Computed values

Mg:Hf₀.₅Zr₀.₅O₂ in the antipolar Pbca phase, 3.12 cation% Mg, with compensating V_O on 1.56% of O sites, 0% biaxial strain relative to the polar phase's (111) plane, lowest-energy orientation for this phase, one Zr₁₆Hf₁₅MgO₆₃ SQS cell by r2SCAN+rVV10 (remark: not checked against measurements) => minimum pseudocubic lattice parameter 5.024 Å, intermediate pseudocubic lattice constant 5.076 Å, maximum pseudocubic lattice parameter 5.244 Å
perovskite cell of 4 SrTiO₃ units with 1 of its strontium atoms replaced by barium, (111) film at +2% biaxial strain, space group Pm, pseudocubic axes a ≤ b ≤ c by PBEsol on r2SCAN+rVV10 geometries (remark: not checked against measurements; for one orientation of the dopants) => average Born effective charge of Ba along the a axis 2.74 e, average Ba Born charge Z* parallel to b 2.75 e, average c-axis Born charge of barium 2.75 e, average Born effective charge of Sr along the a axis 2.58 e, average Sr Born charge Z* parallel to b 2.58 e, average c-axis Born charge of strontium 2.58 e
uncovered (0001) face of ruthenium, C atom (in CO; bonded to O, and to 3 Ru of the surface; one of 2 alike) of reacted Cr(CO)6 (split into C4CrO4 (on Ru) and 2 × CO (on Ru)), areal coverage of 0.99 per square nanometer by r2SCAN on r2SCAN+rVV10 geometries (remark: other products may be lower) => initial-state Bader charge of C (no core hole) 0.64 e, Bader charge on core-ionised C, counting the hole's positive charge -0.04 e, Bader electrons gained by the adsorbate upon core-hole creation (overestimates the charge transfer) 1.16
gas-phase reaction MoEt6 → MoHEt5 + C2H4 by ωB97M(2)//PBE0-D3(BJ) (remark: not checked against measurements) => single-step enthalpy barrier at 298 K 86.6 kJ mol⁻¹
pair of neutral K and Ru atoms in vacuum, CM-frame energies, classical scattering off the repulsive wall of the lowest electronic state found by scalar-relativistic ωB97M-V (remark: not checked against measurements) => σMT(E = 100 eV) 3.88 Å², σMT(E = 300 eV) 2.40 Å², σMT(E = 1000 eV) 1.30 Å², σMT(E = 3000 eV) 0.638 Å²
unimolecular decomposition of MoO₂H(g) to MoO₂(g) and H(g) by PBE0-D3(BJ)//ωB97X-D3(BJ) (remark: not checked against measurements) => bond dissociation energy D_0 2.92 eV
amorphous mixed oxide of indium, gallium and zinc in the atomic proportions 2:1:1, O atom (bonded to 2 In and 1 Ga at 1.84 to 2.12 Å), melt-quench model no. 7, without defects by LAK on r2SCAN geometries (remark: such values missed their lab check; a learned potential made the glass) => oxygen-17 quadrupolar coupling C_Q 4.95 MHz
an extra F atom in amorphous TaN, in one cell, at the highest saddle of the easiest endless path, with nearby atoms Ta 2.10, Ta 2.10, Ta 2.20, Ta 2.32 Å away by r2SCAN meta-GGA (remark: a learned potential made the glass) => q_Bader(F) -0.84 e, estimated partial volume per F atom 8.8 Å3, maximum host-atom displacement (N atom) 0.44 Å